Relaxed structures from a DFT study of Ta on Si's site at the C core of the basal 30° Shockley partial in SiC (P63mc)

They can include metastable forms and reference structures, such as a clean host or a free molecule. Learned potentials proposed many of the starting structures, and made any amorphous part.

The defect in the dipole's cell (C448Si447Ta, net moment 1 μB), relaxed in r2SCAN:
896
Lattice="19.1785 -20.1684 -0.681 18.2296 20.1684 0.7312 0 0 12.3107" pbc="T T T"
Si 17.153 0.311 0.037
Si 20.82 -2.199 0.136
C 15.401 -0.331 0.094
Si 11.929 0.23 0.066
C 17.265 -17.957 0.189
Si 20.827 -17.332 0.191
C 20.882 -15.442 0.246
C 20.897 -5.353 0.244
Si 19.106 -4.729 0.231
C 19.054 -2.834 0.162
C 24.432 -2.8 0.187
Si 15.495 -2.221 0.197
Si 26.209 -2.137 0.198
C 15.55 -15.434 0.284
Si 19.11 -14.808 0.258
C 19.139 -12.913 0.29
C 24.499 -12.924 0.312
Si 15.584 -12.288 0.324
Si 20.924 -12.289 0.29
C 15.592 -10.403 0.325
C 20.931 -10.398 0.302
Si 17.369 -9.772 0.302
Si 22.713 -9.762 0.323
C 17.362 -7.879 0.285
C 22.706 -7.86 0.318
Si 15.583 -7.262 0.299
Si 20.919 -7.244 0.284
C 15.564 -5.377 0.273
Si 13.784 -4.758 0.312
Si 24.474 -4.696 0.279
C 13.745 -2.867 0.277
Si 10.251 -2.307 0.335
C 13.805 -12.903 0.364
C 10.257 -10.39 0.427
C 26.287 -10.4 0.384
Si 12.037 -9.774 0.376
C 12.033 -7.892 0.356
Si 10.253 -7.286 0.416
Si 26.285 -7.211 0.392
C 10.25 -5.413 0.42
C 26.281 -5.299 0.359
Si 28.071 -9.767 0.451
C 28.067 -7.854 0.477
Si 8.48 -4.785 0.492
Si 29.895 -4.698 0.543
C 8.488 -2.903 0.529
C 31.673 -5.349 0.596
C 29.939 -2.801 0.603
Si 4.993 -2.225 0.644
Si 8.642 0.231 0.581
C 3.215 -2.846 0.661
Si 31.752 -2.191 0.689
C 5.066 -0.331 0.74
C 31.878 -0.297 0.835
Si 3.318 0.311 0.77
Si 35.417 0.321 0.834
Si 30.141 0.345 0.91
C 3.415 2.201 0.867
Si 7.034 2.799 0.933
C 8.806 2.108 1.022
C 30.201 2.243 1.025
Si 33.736 2.846 0.96
C 7.082 4.691 0.995
Si 5.296 5.341 0.962
Si 7.111 7.865 1.038
Si 28.48 2.972 1.143
Si 10.7 5.314 1.134
Si 32.016 5.375 1.069
C 10.7 7.227 1.131
C 28.491 4.828 1.164
Si 26.711 5.421 1.242
C 26.709 7.298 1.233
Si 12.478 7.862 1.212
Si 28.488 7.905 1.173
C 12.468 9.76 1.219
Si 24.927 10.398 1.227
C 24.928 12.28 1.222
Si 12.473 12.925 1.249
C 25 2.252 1.318
C 12.508 4.689 1.276
C 23.184 4.753 1.325
Si 16.084 5.351 1.339
Si 21.407 5.373 1.347
C 16.056 7.248 1.29
C 21.386 7.264 1.313
Si 17.831 7.877 1.309
Si 23.155 7.896 1.286
C 17.82 9.766 1.295
C 23.15 9.776 1.266
Si 14.251 10.393 1.264
Si 19.598 10.399 1.294
C 14.254 12.294 1.283
C 19.603 12.292 1.299
Si 17.827 12.915 1.308
Si 23.157 12.906 1.268
C 17.851 14.805 1.338
C 23.171 14.789 1.297
Si 16.08 15.439 1.338
Si 21.407 15.429 1.334
Si 25.075 0.353 1.439
C 19.714 2.215 1.434
Si 12.595 2.789 1.412
Si 17.929 2.837 1.438
Si 23.226 2.865 1.375
C 17.871 4.726 1.367
C 16.13 17.334 1.398
Si 17.919 17.964 1.414
C 23.344 -0.297 1.529
Si 19.812 0.32 1.54
C 14.395 2.192 1.463
C 17.998 19.859 1.491
C 18.064 -0.322 1.582
Si 14.473 0.299 1.617
C 19.924 -17.96 1.715
Si 18.161 -17.328 1.736
C 16.396 -2.847 1.736
C 21.731 -2.822 1.698
Si 18.153 -2.21 1.69
Si 23.502 -2.181 1.691
C 12.685 -0.367 1.712
C 18.212 -15.439 1.791
Si 16.444 -14.805 1.823
Si 21.788 -14.815 1.795
C 21.816 -12.915 1.827
Si 18.25 -12.29 1.834
Si 23.605 -12.293 1.849
C 18.259 -10.401 1.839
Si 20.038 -9.768 1.838
C 14.695 -7.881 1.847
C 20.031 -7.871 1.825
Si 18.248 -7.253 1.817
C 18.227 -5.365 1.782
C 23.582 -5.334 1.82
Si 16.443 -4.74 1.795
Si 21.783 -4.718 1.777
C 27.207 -2.721 1.817
Si 12.838 -2.244 1.815
C 16.469 -12.912 1.854
Si 12.923 -12.275 1.914
C 12.928 -10.397 1.906
C 23.609 -10.395 1.868
Si 14.702 -9.771 1.867
Si 25.393 -9.758 1.914
C 25.387 -7.847 1.921
Si 12.914 -7.266 1.884
Si 23.598 -7.23 1.861
C 12.895 -5.379 1.868
Si 11.114 -4.758 1.942
Si 27.191 -4.654 1.904
C 11.069 -2.829 1.948
Si 9.365 -9.775 1.974
C 9.362 -7.899 1.961
Si 7.589 -7.277 2.02
Si 28.965 -7.223 2.034
C 7.597 -5.401 2.041
C 28.975 -5.317 2.051
Si 5.836 -4.753 2.101
Si 7.66 -2.265 2.113
Si 29.051 -2.159 2.144
Si 32.58 -4.721 2.159
C 5.872 -2.86 2.157
C 32.63 -2.824 2.227
Si 2.343 -2.21 2.211
C 7.815 -0.376 2.191
Si 34.429 -2.201 2.264
C 2.413 -0.315 2.287
Si 0.661 0.318 2.311
Si 6.014 0.287 2.269
Si 27.636 0.551 2.348
C 34.517 -0.306 2.362
Si 32.76 0.33 2.4
C 6.109 2.173 2.436
Si 4.332 2.819 2.423
C 29.274 -0.293 2.454
C 32.842 2.22 2.494
C 4.388 4.713 2.484
Si 9.788 2.741 2.618
Si 31.091 2.862 2.566
C 9.793 4.652 2.631
C 31.124 4.751 2.614
Si 8 5.312 2.556
C 8.01 7.224 2.582
C 27.621 2.369 2.706
Si 29.37 5.419 2.695
C 29.376 7.296 2.704
Si 9.795 7.855 2.654
C 9.787 9.76 2.681
Si 11.57 10.396 2.748
Si 25.853 2.918 2.827
C 25.829 4.791 2.8
Si 13.404 5.337 2.813
Si 24.056 5.397 2.848
C 13.381 7.237 2.768
C 24.044 7.282 2.823
Si 15.159 7.869 2.817
Si 20.496 7.885 2.849
Si 25.818 7.903 2.778
C 15.146 9.762 2.81
C 20.487 9.77 2.831
C 25.816 9.777 2.758
Si 16.927 10.396 2.831
Si 22.263 10.402 2.81
C 11.57 12.303 2.773
C 16.932 12.292 2.843
C 22.267 12.289 2.81
Si 15.153 12.917 2.831
Si 20.495 12.914 2.838
C 11.621 2.135 2.916
C 22.361 2.23 2.934
C 15.201 4.718 2.883
C 20.531 4.736 2.899
Si 18.75 5.362 2.898
C 18.724 7.256 2.855
C 15.177 14.809 2.861
C 20.515 14.8 2.867
Si 18.747 15.435 2.886
C 18.791 17.329 2.942
C 26.056 -0.247 2.992
C 17.06 2.206 2.993
Si 15.27 2.829 2.978
Si 20.583 2.848 2.959
C 15.415 -0.337 3.145
C 20.703 -0.311 3.098
Si 17.16 0.311 3.1
Si 22.449 0.335 3.05
C 19.052 -2.834 3.243
Si 20.817 -2.199 3.217
C 17.264 -17.956 3.265
Si 20.827 -17.333 3.266
C 20.883 -15.442 3.323
Si 19.11 -14.809 3.335
C 15.565 -5.377 3.348
C 20.897 -5.354 3.323
Si 19.106 -4.729 3.31
C 13.748 -2.872 3.339
C 24.449 -2.787 3.263
Si 15.497 -2.224 3.265
Si 26.237 -2.117 3.282
Si 11.799 0.253 3.303
C 15.55 -15.434 3.361
C 13.805 -12.903 3.441
C 19.139 -12.913 3.367
C 24.499 -12.924 3.389
Si 15.584 -12.288 3.4
Si 20.924 -12.289 3.367
C 15.592 -10.403 3.4
C 20.931 -10.398 3.379
Si 17.369 -9.772 3.379
Si 22.713 -9.763 3.401
C 12.034 -7.893 3.434
C 17.363 -7.879 3.361
C 22.705 -7.862 3.396
Si 15.584 -7.262 3.377
Si 20.918 -7.244 3.363
C 26.283 -5.298 3.435
Si 13.785 -4.761 3.387
Si 24.48 -4.689 3.356
C 10.257 -10.389 3.505
C 26.288 -10.403 3.462
Si 12.037 -9.775 3.452
Si 28.07 -9.766 3.529
Si 10.253 -7.288 3.484
Si 26.285 -7.21 3.469
C 10.248 -5.416 3.49
C 28.067 -7.853 3.555
Si 8.476 -4.793 3.581
Si 29.893 -4.699 3.626
C 8.475 -2.92 3.639
Si 10.229 -2.317 3.595
C 31.672 -5.349 3.675
C 3.216 -2.846 3.732
C 29.935 -2.802 3.693
Si 4.994 -2.224 3.713
Si 31.747 -2.186 3.773
C 5.074 -0.33 3.783
Si 3.32 0.311 3.827
Si 8.593 0.262 3.829
C 31.858 -0.293 3.931
Si 35.418 0.321 3.912
C 3.417 2.201 3.941
Si 30.101 0.353 4.005
Si 7.032 2.802 4.01
Si 33.736 2.847 4.036
Si 5.296 5.342 4.039
C 8.815 2.138 4.075
C 30.204 2.241 4.109
C 7.08 4.694 4.071
Si 32.017 5.375 4.146
Si 7.111 7.861 4.116
C 10.219 -0.508 4.155
Si 28.475 2.928 4.23
C 28.486 4.803 4.245
Si 10.702 5.3 4.202
C 10.693 7.215 4.202
C 12.507 4.691 4.342
Si 26.713 5.415 4.32
C 26.71 7.295 4.31
Si 12.475 7.856 4.288
Si 28.487 7.907 4.251
C 12.466 9.756 4.297
C 23.151 9.776 4.343
Si 14.25 10.392 4.342
Si 24.927 10.399 4.304
C 24.929 12.281 4.297
Si 12.472 12.924 4.327
Si 23.158 12.907 4.343
C 25.001 2.262 4.392
Si 12.545 2.798 4.447
C 17.87 4.727 4.446
C 23.185 4.754 4.402
Si 16.082 5.353 4.418
Si 21.408 5.374 4.424
C 16.056 7.248 4.369
C 21.386 7.265 4.39
Si 17.831 7.878 4.387
Si 23.155 7.897 4.363
C 17.82 9.766 4.373
Si 19.598 10.399 4.371
C 14.253 12.292 4.361
C 19.603 12.292 4.377
Si 17.827 12.915 4.386
C 17.851 14.804 4.416
C 23.172 14.79 4.37
Si 16.08 15.438 4.415
Si 21.408 15.43 4.409
Si 25.115 0.37 4.5
C 14.366 2.192 4.511
C 19.713 2.215 4.516
Si 17.928 2.837 4.519
Si 23.228 2.866 4.45
C 16.13 17.333 4.475
Si 17.918 17.963 4.491
C 23.366 -0.289 4.59
Si 19.803 0.32 4.621
C 17.997 19.858 4.569
C 18.048 -0.321 4.664
Si 14.542 0.298 4.673
C 19.923 -17.961 4.79
Si 18.16 -17.329 4.812
C 16.387 -2.843 4.816
C 21.736 -2.82 4.773
Si 18.147 -2.21 4.769
Si 23.507 -2.174 4.764
C 12.851 -0.366 4.759
C 18.211 -15.439 4.869
Si 16.443 -14.805 4.9
Si 21.785 -14.811 4.872
C 16.469 -12.911 4.932
C 21.815 -12.914 4.905
Si 18.25 -12.289 4.911
Si 23.605 -12.294 4.927
C 18.258 -10.401 4.917
C 23.609 -10.396 4.946
Si 14.707 -9.777 4.944
Si 20.038 -9.768 4.916
C 14.706 -7.894 4.925
C 20.029 -7.872 4.903
Si 18.246 -7.253 4.895
Si 23.598 -7.23 4.937
C 12.928 -5.42 4.945
C 18.223 -5.364 4.86
C 23.583 -5.334 4.895
Si 16.438 -4.738 4.874
Si 21.785 -4.716 4.853
C 27.198 -2.731 4.898
Si 12.876 -2.262 4.884
Si 12.924 -12.274 4.991
C 12.929 -10.397 4.984
Si 25.393 -9.759 4.991
C 9.365 -7.891 5.039
C 25.388 -7.847 4.997
Si 12.931 -7.287 4.961
Si 11.155 -4.839 5.016
Si 27.188 -4.657 4.982
C 11.168 -3.009 5.018
Si 9.366 -9.771 5.053
Si 7.587 -7.28 5.099
Si 28.965 -7.224 5.112
C 7.588 -5.409 5.12
C 28.973 -5.32 5.13
Si 5.826 -4.759 5.179
Si 32.582 -4.723 5.236
C 5.84 -2.873 5.235
Si 7.599 -2.256 5.189
Si 29.022 -2.147 5.223
C 32.635 -2.827 5.302
Si 2.349 -2.21 5.287
Si 34.431 -2.201 5.341
C 7.608 -0.362 5.278
C 2.428 -0.315 5.361
C 34.524 -0.306 5.437
Si 0.667 0.317 5.387
Si 5.921 0.3 5.356
C 29.161 -0.262 5.515
Si 32.772 0.331 5.469
C 6.092 2.185 5.509
Si 4.324 2.83 5.499
C 32.846 2.221 5.571
Si 31.095 2.864 5.64
C 4.383 4.72 5.561
Si 8 5.309 5.634
Si 9.797 2.74 5.675
C 9.796 4.653 5.704
C 31.126 4.752 5.691
C 8.008 7.222 5.661
Si 9.793 7.85 5.731
C 27.592 2.373 5.779
Si 29.371 5.421 5.764
C 13.377 7.231 5.844
C 29.377 7.297 5.778
C 9.787 9.757 5.758
C 25.817 9.779 5.836
Si 11.569 10.394 5.825
C 10.241 -0.517 5.895
Si 25.839 2.929 5.902
C 25.823 4.798 5.879
Si 13.396 5.329 5.891
Si 24.053 5.401 5.925
C 18.725 7.257 5.933
C 24.043 7.284 5.9
Si 15.157 7.868 5.894
Si 20.497 7.885 5.927
Si 25.819 7.904 5.855
C 15.145 9.76 5.888
C 20.488 9.771 5.909
Si 16.926 10.395 5.909
Si 22.263 10.402 5.887
C 11.569 12.302 5.851
C 16.932 12.291 5.92
C 22.268 12.29 5.887
Si 15.153 12.916 5.909
Si 20.495 12.914 5.915
C 15.178 14.807 5.939
C 20.516 14.801 5.944
C 25.949 -0.285 6.048
C 11.637 2.155 5.976
C 22.366 2.23 6.011
Si 15.239 2.825 6.046
Si 20.587 2.848 6.036
C 15.193 4.715 5.96
C 20.533 4.736 5.976
Si 18.752 5.363 5.975
Si 18.748 15.436 5.963
C 18.794 17.33 6.019
Si 22.462 0.335 6.118
Si 27.59 0.554 6.142
C 17.04 2.207 6.069
C 20.712 -0.312 6.171
Si 11.866 0.265 6.209
Si 17.15 0.312 6.194
C 17.265 -17.957 6.344
Si 20.822 -17.332 6.341
C 19.055 -2.835 6.318
C 24.433 -2.8 6.342
Si 20.821 -2.2 6.292
C 15.399 -0.329 6.252
C 15.55 -15.434 6.44
C 20.881 -15.442 6.4
Si 19.109 -14.808 6.413
C 19.138 -12.913 6.445
Si 20.923 -12.289 6.445
C 17.362 -7.879 6.44
Si 20.919 -7.244 6.44
C 15.563 -5.376 6.429
C 20.898 -5.353 6.399
Si 19.107 -4.729 6.387
Si 24.474 -4.696 6.435
C 13.743 -2.863 6.434
Si 15.494 -2.219 6.353
Si 26.209 -2.137 6.353
C 13.805 -12.903 6.52
C 24.5 -12.927 6.467
Si 15.584 -12.288 6.48
C 15.592 -10.403 6.48
C 20.931 -10.397 6.457
C 26.287 -10.402 6.539
Si 12.037 -9.775 6.531
Si 17.369 -9.772 6.457
Si 22.713 -9.762 6.478
C 12.033 -7.894 6.512
C 22.706 -7.861 6.473
Si 15.583 -7.261 6.455
Si 26.284 -7.21 6.547
C 26.28 -5.298 6.514
Si 13.783 -4.757 6.468
Si 10.247 -2.321 6.488
C 10.257 -10.391 6.582
Si 28.07 -9.765 6.606
C 28.066 -7.853 6.632
Si 10.253 -7.287 6.572
C 10.25 -5.416 6.575
Si 8.478 -4.791 6.645
Si 29.895 -4.698 6.699
C 8.485 -2.915 6.679
Si 8.655 0.239 6.729
C 31.672 -5.349 6.752
C 3.213 -2.847 6.815
C 29.939 -2.801 6.759
Si 4.99 -2.227 6.796
Si 31.752 -2.191 6.844
C 5.06 -0.333 6.888
Si 3.313 0.311 6.921
C 31.878 -0.296 6.991
Si 35.417 0.321 6.99
C 3.406 2.201 7.013
Si 30.141 0.345 7.065
C 8.832 2.108 7.113
Si 7.032 2.785 7.077
Si 33.736 2.846 7.115
C 7.084 4.683 7.147
Si 5.298 5.338 7.116
C 30.201 2.243 7.18
Si 32.016 5.375 7.224
Si 7.111 7.861 7.195
Si 28.48 2.972 7.298
C 28.491 4.828 7.319
Si 10.694 5.3 7.281
C 10.691 7.214 7.278
Si 28.488 7.905 7.328
C 12.497 4.689 7.427
Si 26.711 5.421 7.397
C 16.057 7.248 7.444
C 26.709 7.298 7.388
Si 12.474 7.856 7.365
Si 23.155 7.896 7.442
C 12.465 9.756 7.374
C 23.15 9.776 7.422
Si 14.249 10.391 7.42
Si 19.598 10.399 7.449
Si 24.927 10.398 7.383
C 14.253 12.292 7.438
C 24.928 12.279 7.377
Si 12.472 12.924 7.404
Si 23.157 12.906 7.423
C 25.001 2.252 7.473
Si 12.518 2.795 7.532
Si 23.228 2.865 7.531
C 17.871 4.727 7.52
C 23.185 4.753 7.481
Si 16.083 5.353 7.491
Si 21.408 5.373 7.503
C 21.386 7.265 7.468
Si 17.832 7.878 7.464
C 17.82 9.766 7.45
C 19.603 12.292 7.454
Si 17.827 12.915 7.463
C 17.851 14.805 7.493
C 23.171 14.788 7.451
Si 16.079 15.439 7.493
Si 21.407 15.429 7.488
Si 25.076 0.353 7.595
C 14.338 2.192 7.595
C 19.714 2.216 7.588
Si 17.928 2.838 7.589
C 16.129 17.334 7.553
Si 17.918 17.963 7.569
C 17.997 19.859 7.646
C 18.065 -0.323 7.735
C 23.345 -0.297 7.685
Si 19.812 0.32 7.695
Si 18.154 -2.211 7.845
Si 23.503 -2.181 7.847
Si 14.454 0.299 7.764
C 19.923 -17.959 7.87
Si 18.161 -17.328 7.891
C 18.211 -15.439 7.946
Si 21.786 -14.813 7.949
C 18.227 -5.365 7.937
Si 16.443 -4.741 7.949
Si 21.783 -4.718 7.932
C 16.397 -2.848 7.89
C 21.732 -2.823 7.853
C 12.662 -0.349 7.856
Si 16.443 -14.805 7.978
C 16.469 -12.912 8.009
C 21.815 -12.915 7.982
Si 18.25 -12.289 7.989
Si 23.604 -12.293 8.004
C 18.259 -10.401 7.995
C 23.609 -10.395 8.023
Si 14.702 -9.772 8.022
Si 20.038 -9.768 7.993
C 14.695 -7.881 8.003
C 20.031 -7.872 7.98
Si 12.913 -7.268 8.038
Si 18.248 -7.253 7.973
Si 23.597 -7.23 8.016
C 12.894 -5.381 8.022
C 23.582 -5.334 7.976
C 27.207 -2.721 7.972
Si 12.828 -2.234 7.964
Si 12.923 -12.275 8.069
C 12.928 -10.398 8.062
Si 9.365 -9.775 8.13
Si 25.393 -9.758 8.068
C 9.362 -7.899 8.117
C 25.387 -7.846 8.075
Si 11.113 -4.76 8.097
Si 27.191 -4.654 8.059
C 11.066 -2.832 8.104
Si 7.588 -7.279 8.175
Si 28.965 -7.223 8.19
C 7.596 -5.404 8.196
C 28.975 -5.317 8.206
Si 5.833 -4.757 8.256
Si 32.58 -4.721 8.315
C 5.866 -2.866 8.31
Si 7.653 -2.278 8.254
Si 29.051 -2.159 8.299
C 7.798 -0.399 8.314
C 32.63 -2.824 8.382
Si 2.343 -2.21 8.366
Si 34.429 -2.201 8.42
C 2.413 -0.315 8.441
Si 6.003 0.281 8.413
C 34.518 -0.306 8.518
Si 0.661 0.319 8.466
Si 27.636 0.551 8.504
C 29.274 -0.293 8.61
Si 32.76 0.33 8.556
C 6.079 2.171 8.566
C 32.843 2.22 8.65
Si 4.316 2.82 8.566
C 4.385 4.713 8.638
Si 9.745 2.724 8.738
Si 31.091 2.862 8.721
Si 7.995 5.311 8.714
C 8.008 7.224 8.739
C 9.783 4.644 8.78
C 31.124 4.751 8.77
Si 9.795 7.856 8.806
C 9.786 9.761 8.833
C 27.621 2.369 8.861
Si 29.37 5.419 8.85
C 13.382 7.236 8.918
C 29.376 7.296 8.859
Si 25.818 7.903 8.934
C 25.816 9.777 8.914
Si 11.57 10.395 8.903
C 11.569 12.303 8.928
Si 25.854 2.918 8.982
C 15.199 4.715 9.031
C 25.829 4.791 8.955
Si 13.403 5.337 8.964
Si 24.056 5.397 9.003
C 18.724 7.256 9.01
C 24.044 7.282 8.978
Si 15.159 7.869 8.97
Si 20.496 7.885 9.005
C 15.146 9.762 8.965
C 20.487 9.77 8.986
Si 16.927 10.396 8.986
Si 22.263 10.401 8.965
C 16.932 12.292 8.998
C 22.267 12.289 8.965
Si 15.153 12.917 8.986
Si 20.495 12.914 8.993
C 15.177 14.809 9.016
C 20.514 14.8 9.023
Si 18.747 15.435 9.041
C 26.056 -0.247 9.148
C 11.585 2.135 9.1
C 17.051 2.205 9.135
C 22.361 2.23 9.089
Si 15.258 2.826 9.11
Si 20.582 2.848 9.113
C 20.531 4.736 9.054
Si 18.75 5.362 9.052
C 18.791 17.329 9.097
Si 17.157 0.309 9.248
Si 22.449 0.335 9.205
C 15.411 -0.337 9.29
C 20.703 -0.312 9.252
C 17.265 -17.956 9.421
Si 20.827 -17.333 9.421
C 19.052 -2.834 9.398
C 24.449 -2.787 9.419
Si 15.495 -2.226 9.415
Si 20.817 -2.199 9.372
Si 26.237 -2.117 9.437
C 15.55 -15.434 9.517
C 20.882 -15.442 9.478
Si 19.109 -14.809 9.49
C 19.139 -12.913 9.522
C 24.496 -12.922 9.544
Si 20.923 -12.289 9.523
C 20.931 -10.398 9.535
Si 17.369 -9.772 9.534
C 17.363 -7.88 9.517
Si 15.584 -7.262 9.532
Si 20.918 -7.244 9.518
C 15.565 -5.378 9.503
C 20.897 -5.354 9.478
Si 13.785 -4.762 9.538
Si 19.106 -4.729 9.465
Si 24.48 -4.689 9.512
C 13.747 -2.874 9.485
Si 11.787 0.248 9.458
C 13.805 -12.903 9.597
Si 15.584 -12.288 9.556
C 15.592 -10.403 9.555
C 26.286 -10.399 9.615
Si 12.037 -9.775 9.607
Si 22.713 -9.763 9.556
C 12.033 -7.893 9.589
C 22.705 -7.862 9.551
Si 10.253 -7.287 9.64
Si 26.285 -7.21 9.624
C 10.248 -5.416 9.646
C 26.283 -5.299 9.59
C 10.257 -10.389 9.661
Si 28.071 -9.766 9.684
C 28.067 -7.853 9.71
Si 8.474 -4.794 9.735
Si 10.225 -2.318 9.748
C 31.672 -5.349 9.83
Si 29.893 -4.699 9.781
C 8.469 -2.921 9.791
C 29.935 -2.802 9.849
C 3.215 -2.846 9.887
Si 4.994 -2.226 9.867
Si 31.747 -2.186 9.929
C 5.073 -0.331 9.937
Si 8.552 0.214 9.94
Si 3.32 0.311 9.982
C 31.859 -0.293 10.087
Si 35.419 0.322 10.068
C 8.676 2.06 10.089
C 3.416 2.201 10.094
Si 6.975 2.795 10.138
Si 30.101 0.353 10.16
Si 33.737 2.847 10.192
C 7.075 4.691 10.228
Si 5.294 5.344 10.194
C 10.206 -0.5 10.304
C 30.204 2.241 10.265
Si 32.017 5.375 10.302
C 10.703 7.23 10.343
Si 7.109 7.865 10.271
Si 28.475 2.928 10.385
C 28.486 4.803 10.401
Si 10.7 5.308 10.356
Si 12.478 7.861 10.439
Si 28.487 7.907 10.406
C 25 2.262 10.547
C 12.517 4.696 10.498
Si 26.713 5.415 10.476
C 16.055 7.246 10.523
C 21.386 7.265 10.546
C 26.71 7.295 10.466
Si 17.83 7.877 10.542
Si 23.155 7.897 10.519
C 12.469 9.76 10.451
C 17.819 9.766 10.528
C 23.15 9.776 10.499
Si 14.251 10.394 10.497
Si 19.598 10.399 10.527
Si 24.927 10.399 10.46
C 14.254 12.294 10.516
C 19.603 12.292 10.532
C 24.929 12.281 10.454
Si 12.472 12.924 10.482
Si 17.827 12.915 10.541
Si 23.157 12.906 10.499
C 23.171 14.788 10.526
Si 12.595 2.807 10.596
Si 23.227 2.866 10.605
C 17.869 4.725 10.599
C 23.184 4.754 10.558
Si 16.081 5.349 10.57
Si 21.407 5.373 10.579
C 17.851 14.805 10.571
Si 16.08 15.439 10.571
Si 21.407 15.429 10.564
C 16.13 17.334 10.631
Si 17.919 17.964 10.647
C 23.365 -0.289 10.745
Si 25.115 0.37 10.655
C 14.394 2.188 10.653
C 19.711 2.215 10.667
Si 17.925 2.835 10.667
C 17.999 19.859 10.725
C 18.046 -0.321 10.816
Si 14.546 0.29 10.821
Si 19.802 0.32 10.774
C 19.927 -17.96 10.948
C 21.735 -2.82 10.928
Si 18.146 -2.21 10.923
Si 23.507 -2.174 10.919
C 12.857 -0.388 10.897
Si 18.162 -17.329 10.969
C 18.212 -15.439 11.024
Si 21.784 -14.811 11.028
C 18.223 -5.364 11.015
C 23.583 -5.334 11.05
Si 16.438 -4.739 11.028
Si 21.785 -4.716 11.009
C 16.385 -2.843 10.969
Si 12.88 -2.273 11.032
Si 16.444 -14.805 11.056
C 16.469 -12.911 11.087
C 21.815 -12.913 11.06
Si 12.924 -12.274 11.146
Si 18.25 -12.289 11.067
Si 23.604 -12.292 11.082
C 12.928 -10.396 11.139
C 18.259 -10.401 11.073
C 23.609 -10.395 11.102
Si 14.707 -9.777 11.1
Si 20.038 -9.768 11.071
Si 25.393 -9.758 11.146
C 14.705 -7.893 11.08
C 20.03 -7.871 11.058
Si 12.93 -7.286 11.116
Si 18.246 -7.253 11.05
Si 23.598 -7.23 11.093
C 12.927 -5.417 11.099
Si 27.188 -4.657 11.138
C 27.198 -2.731 11.053
Si 9.366 -9.771 11.208
C 9.365 -7.891 11.195
C 25.388 -7.846 11.153
Si 11.152 -4.836 11.173
C 11.165 -3.002 11.174
Si 7.588 -7.279 11.255
Si 28.965 -7.224 11.268
C 7.589 -5.405 11.278
C 28.973 -5.32 11.285
Si 5.825 -4.761 11.335
Si 7.594 -2.262 11.346
Si 32.582 -4.723 11.391
C 5.837 -2.876 11.392
Si 2.35 -2.21 11.444
Si 29.022 -2.147 11.378
C 7.604 -0.374 11.434
C 32.635 -2.827 11.457
Si 34.431 -2.201 11.496
C 2.432 -0.314 11.519
Si 0.669 0.317 11.544
Si 5.919 0.298 11.513
C 34.525 -0.306 11.593
Si 32.772 0.331 11.624
C 29.161 -0.262 11.671
C 6.085 2.185 11.67
C 32.846 2.221 11.727
Ta 9.921 2.629 11.693
Si 4.32 2.83 11.658
C 4.382 4.72 11.717
Si 31.095 2.864 11.795
C 31.126 4.752 11.846
Si 8 5.322 11.796
C 8.003 7.234 11.814
C 27.592 2.373 11.934
C 9.798 4.745 11.872
Si 29.371 5.421 11.919
C 29.377 7.297 11.933
Si 9.798 7.848 11.882
C 9.789 9.757 11.912
C 10.255 -0.482 12.041
C 25.823 4.798 12.035
C 13.377 7.235 12
Si 15.157 7.868 12.049
Si 25.819 7.904 12.01
C 15.146 9.761 12.043
C 25.817 9.779 11.991
Si 11.571 10.395 11.98
Si 22.263 10.402 12.043
C 11.57 12.303 12.006
C 22.268 12.29 12.043
Si 25.839 2.929 12.057
C 15.197 4.713 12.115
C 20.532 4.736 12.131
Si 13.401 5.333 12.05
Si 18.75 5.361 12.129
Si 24.053 5.401 12.081
C 18.724 7.255 12.088
C 24.043 7.284 12.056
Si 20.496 7.884 12.082
C 20.487 9.77 12.064
Si 16.927 10.395 12.064
C 16.932 12.292 12.076
Si 15.154 12.917 12.064
Si 20.495 12.914 12.071
C 15.178 14.808 12.094
C 20.516 14.801 12.1
Si 18.748 15.436 12.119
C 25.948 -0.285 12.204
C 11.86 2.092 12.186
C 17.05 2.205 12.222
C 22.364 2.23 12.166
Si 15.256 2.823 12.204
Si 20.584 2.847 12.19
C 18.795 17.331 12.175
C 20.711 -0.312 12.325
Si 22.46 0.335 12.272
Si 27.59 0.555 12.298
